Calculated properties

According to ωB97M-V//ωB97X-D3(BJ), gaseous BCl(NC4H8) (name: chloro(pyrrolidino)boron) (remark: not checked against measurements) has an adiabatic ionization energy of 6.08 eV.
According to DFT-r2SCAN, Cr migration by the interstitial mechanism in Ti in P63/mmc (remark: this method missed its lab check; a lower path may be missing) has an energy of the highest saddle above the substitutional guest of 1.81 eV.
At the r2SCAN on r2SCAN+rVV10 geometries level, intact adsorbed WO2Cl2 on α-cristobalite SiO₂(101) with 4.9 Q³ silanols/nm² (adsorption density 0.61 nm⁻²) shows a shift of the vacuum level by the adsorbate (relative to the adsorbate-free surface) of 0.20 eV.
At the r2SCAN ΔSCF level, an amorphous ternary oxide containing indium and gallium in a mole ratio of 1 to 5 (quenched, defect-free, sample ID 5) (remark: such values missed their lab check; a learned potential made the glass) shows a change in the mean binding-energy difference O 1s less In 3d (relative to crystalline In2O3) of 0.42 eV and a change in the mean binding-energy difference O 1s less Ga 2p (relative to crystalline β-Ga2O3) of -0.15 eV.
At the r2SCAN+rVV10//rev-vdW-DF2 level, the reaction Ni(tmeda)Cl2* + H* → Ni(tmeda)Cl* + HCl* on Ni/Si-terminated NiSi(010) (axes b < a < c) (tmeda: tetramethylethylenediamine) (remark: this method puts whole depositions too far uphill) shows a reaction energy (each species adsorbed separately) of 1.01 eV.
At the HSE06 ΔSCF level, an O atom (bonded to 1 Al at 1.77 Å and 2 In at 2.07 to 2.15 Å; 2.5 Å from the defect's centre; 2.0 Å into the amorphous In3GaZn2O8 from the interface) at an O vacancy with added S (charge +4; 1.3 Å into the amorphous In3GaZn2O8 from the interface) in a stack of amorphous In₃GaZn₂O₈ capped with amorphous Al₂O₃ (remark: atoms' shifts narrowly missed their lab check; one small model of the interface; includes a wider rearrangement of the stack; atoms move off their sites; the passivant doesn't stay bonded at the defect) shows a core-level O 1s binding-energy shift (relative to the mean line inside the amorphous In3GaZn2O8 without the defect) of 1.26 eV.
According to RPBE//rev-vdW-DF2, the reaction Al(dmap)I* → Al(dmap)* + I* on Al-terminated Ni2Al3(10-11) (dmap: 1-dimethylamino-2-propoxide) has an activation barrier from the adsorbed reactant of 0.26 eV.
According to PBEsol on HSE06 geometries, a La–Y defect pair (La_Al–Y_Al) in α-aluminum oxide in R3̄c, no. 167 (charge +1, spin 1/2, about C1 symmetry, nucleus: O with 2 Al at 1.88 to 1.95 Å, 1 O at 2.12 Å, 1 La at 2.20 Å and 1 Y at 2.26 Å, 2.12 Å from the atom with the most spin) has an isotropic ¹⁷O hyperfine coupling a of -46.6 MHz, an axial ¹⁷O hyperfine coupling b (A∥ = a + 2b) of -56.5 MHz, a quadrupole coupling eQVzz/h of ¹⁷O of -4.78 MHz and a net spin on the atom (in its Voronoi cell) of 0.344 electrons.
According to DFT-r2SCAN, Ga-site-doped GaSb (F-43m) with 2.7×10²⁰ Cd atoms per cm³ (1.56% of that sublattice) (periodic doping, neutral charge state, lattice vectors held at pristine r2SCAN+rVV10 values, SOC off) (remark: not checked against measurements) has a number of free holes per dopant of 1.
At the ωB97M-V//r2SCAN+rVV10 level, the etch step *PH + HCl(g) → Cl (on 1 Ga) + *PH-H (HCl splitting its H-Cl bond; once the site has reacted with 1 HCl) on unpassivated GaP(110) surface (lateral cell area of 1.25 nm²) (remark: not checked against measurements) shows an activation barrier (from the adsorbed state) of 1.06 eV, a transition-state energy (relative to the separated reactants) of 0.37 eV and a reverse barrier of 0.96 eV.
At the DFT-r2SCAN level, substitutional Sc on the Ti site in titanium silicon carbide in P6₃/mmc, no. 194 (lowest-energy inequivalent site) shows a Bader charge of Sc of 1.59 e, a magnetic moment of Sc of 0 μB, a relaxation volume of 5.6 Å³, a shortest Sc-C distance of 2.21 Å and a shortest Sc-Si distance of 2.74 Å.
According to binary-encounter-Bethe (BEB) theory on Hartree-Fock orbitals with an ωB97M-V threshold, gaseous NiF (name: nickel monofluoride) (remark: not checked against measurements) has a total electron-impact ionization cross section at 10 eV of 0.0257 Å², a total electron-impact ionization cross section at 12 eV of 0.127 Å², a total electron-impact ionization cross section at 15 eV of 0.518 Å² and a total electron-impact ionization cross section at 50 eV of 3.96 Å².
At the PBEsol on r2SCAN+rVV10 geometries level, a wurtzite Al₀.₆₇Sc₀.₃₃N(0001) film sandwiched between Ti-terminated TiN(111) electrodes under short-circuit conditions (d = 8 cation planes, chain-ordered alloy, rock-salt TiN strained to the film, ideal abrupt interfaces, one domain, Mo for the metal of the first electrode plane at the top interface, polarized toward the top interface) (remark: not checked against measurements; the electrode is strained by up to 5.6%) shows a shift of the top interface's electron barrier from the unmodified interface's of -0.11 eV.
At the DD-PBE0 on HSE06 geometries level, a P–Ti defect pair (P_C–Ti_Si) in 4H-silicon carbide in P6₃mc, no. 186 (4H polytype, charge 0, spin 1/2, on the quasi-cubic site of C and the quasi-cubic site of Si, about Cs symmetry, nucleus: Si with 4 C at 1.84 to 1.94 Å, 2.69 Å from the atom with the most spin, mean of 2 alike) (remark: not fully relaxed) shows a net spin on the atom (in its Voronoi cell) of 0.024 electrons.
At the BEEF-vdW on rev-vdW-DF2 geometries level, an ordered monolayer of the alkyne C10H18 (R-C≡CH → RCC* + ½ H2, R = octyl) on pristine (110) face of RuAl (Γ = 5.32 molecules nm⁻², 2/cell) (remark: this kind of calculation missed its lab check; r2SCAN+rVV10's magnetism here may be an artefact; such changes were mostly too negative) shows a change in work function on coating of -1.19 eV.
According to DFT-r2SCAN, an O atom (bonded to 3 In and 1 Zn at 2.00 to 2.26 Å) in amorphous phase of In-Ga-Zn-O with 3:1:1 cation stoichiometry (quenched, defect-free, sample ID 6) (remark: such values missed their lab check; a learned potential made the glass) has a quadrupole coupling C_Q of ¹⁷O of 3.90 MHz and a field-gradient asymmetry η of 0.48.
According to r2SCAN molecular dynamics, the recoil ejection of F from the surface of hydroxylated monoclinic HfO2(-111), with 2.3 terminal OH and 2.3 bridging OH per nm², then modified (OH replaced by F: 3.1 per nm²) (kick along the outward normal to the F atom, which has 2 F-Hf bonds to the surface and lies 0.81 Å below the highest atom, 1.31 nm² cell at 0 K) (remark: not checked against measurements; it probably comes clear as an ion, and the cost of making it neutral is counted) has a threshold recoil energy of 7.79 eV and a ratio of the threshold recoil energy to the frozen-atom removal energy of 1.11.
At the PBE0-D3(BJ)/SMD//B3LYP-D4 level, hydrolytic cleavage of the indium–oxygen bond of the In₂O₃ model compound In(OH)F(H₂O)-OIn(OH)₂(H₂O) by H₃O⁺ in aqueous acid (hydrolysis reaction, 3 additional explicit waters, etchant concentration 1 mol/L) (remark: this method missed its lab check; the change with temperature is unreliable; the metal has fewer neighbors than in many solids, so may react far more easily than its film; the metal may hold too few waters; ωB97M-V's barriers on metals are below measured ones; forms with a further bridge, which can be much lower, were left out) shows a log10 of the Eyring rate per bond in s⁻¹ (80 °C, 1 mol/L of etchant) of 7.6 and a log10 of the Eyring rate per bond in s⁻¹ (160 °C, 1 mol/L of etchant) of 8.5.
According to r2SCAN-D4//ωB97X-D3(BJ), the gas-phase dissociative electron attachment e⁻ + LaPhCl2 → LaCl2 + Ph⁻ (remark: not checked against measurements) has a thermochemical threshold energy at 0 K of 2.28 eV.
According to TASK, In_Si near the a-SiO₂/a-InGaZnO₄ interface (distance to interface 2 = 5.8 Å, in a-SiO₂, O coordination number 4) (remark: one site in one model; involves a charge at which the stack's own anions bond to each other; not converged with the cell's size; the same calculation in HSE06 missed its lab check) has an effective correlation energy U (charge +1) of 0.88 eV and an effective correlation energy U (charge 0) of -1.12 eV.
At the DFT-HSE06 level, substitutional Sb on the N site in wurtzite aluminum nitride in P6₃mc, no. 186 (M_tot = 0 μ_B at q = +4, M_tot = 1 μ_B at q = +3, metastable state at q = +3) (remark: one charge is never the lowest (negative U); the spin is unsure; a lower electronic state was found; an unsure charge correction; such barriers missed their lab check, and real ones can be far lower) shows a classical capture barrier from the configuration-coordinate curves (hole capture at charge +3) of 0.06 eV and a Marcus capture barrier (hole capture at charge +3) of 0.10 eV.
At the r2SCAN with HSE06 band edges + a polaron self-interaction correction level, substitutional Zn on the Hf site in ordered Hf₀.₅Zr₀.₅O₂ in P1̄, no. 2 (ordered phase of the alloy) (remark: a charge may not be stable; the host's gap may be too narrow; the carriers probably lie mostly on the host's atoms) shows a transition level above valence band (0/-1) of 1.19 eV, a transition level below conduction band (0/-1) of 4.19 eV, a transition level above valence band (-1/-2) of 1.24 eV and a transition level below conduction band (-1/-2) of 4.14 eV.
According to DFT-r2SCAN, an O atom (bonded to 1 Ga and 3 Zn at 1.83 to 2.34 Å) in amorphous ternary oxide containing gallium and zinc in a mole ratio of 1 to 5 (quenched, defect-free, sample ID 4) (remark: such values missed their lab check; a learned potential made the glass) has a quadrupole coupling C_Q of ¹⁷O of 3.43 MHz and a field-gradient asymmetry η of 0.84.
According to DFT-r2SCAN, K diffusing by the vacancy mechanism in titanium nitride in Fm3̄m, no. 225 (substitutional on the Ti site, paired with V_Ti) (remark: this method missed its lab check) has an activation energy of diffusion at a fixed vacancy concentration of 3.57 eV.